First-principles data

VPd$_5$ in Cmmm; SOGGA; formation energy: -0.2 eV/atom
Ti$_2$ZrMoC$_4$ in C2/m; r2SCAN; formation energy: -0.8 eV/atom
NbMoCo$_8$Al$_2$ in P3m1; r2SCAN (remark: doubtful); formation energy: -0.1 eV/atom
InRuNi$_2$C in P4/mmm; WC (remark: doubtful: it includes the strain energy of another functional's geometry); formation energy: -0.1 eV/atom